Q: What does LDA give for HfSSe (P3m1) (+1.5% biaxial strain in the (0001) plane)?
A: The cell volume per atom is 22.6 Å³ per atom.